Calculated properties

r²SCAN predicts that the recoil ejection of GeF2 from the surface of surface obtained by adding 6.3 HF units per nm² to clean Ge(100) with p(2×2) dimer buckling (kick along the outward normal to the group GeF2 as a whole, which has 2 Ge-Ge bonds to the surface and whose Ge lies 3.38 Å below the highest atom, 1.28 nm² cell at 0 K) (remark: Bader's method divides the host's own bonds unreliably) has an initial Bader charge of the Ge recoil atom of 1.12 e and a mean Bader charge on the bonded Ge neighbors before the kick of -0.02 e.